rev-vdW-DF2 predicts that the CH3C(O)CHCCCH/Rh(100) adsorption system has a shortest C-Rh distance (adsorbate C, surface Rh) of 2.06 angstrom, a shortest O-Rh distance (adsorbate O, surface Rh) of 2.02 angstrom, a length of the longest C-C bond within the adsorbed species of 1.51 angstrom and an adsorbate C–O bond length of 1.33 angstrom. rev-vdW-DF2 gives CH2CHCH2 on Si-terminated MnP-type RhSi(011) (cell axes b < a < c) pre-covered with 6.3 Cl/nm² (periodic surface cell of 1.58 square nanometres) a shortest C-Rh distance (adsorbate C, surface Rh) of 2.44 angstrom, a shortest C-Si distance (adsorbate C, surface Si) of 1.94 angstrom, a longest C–H bond in the adsorbed species of 1.10 angstrom and a length of the longest C-C bond within the adsorbed species of 1.47 angstrom.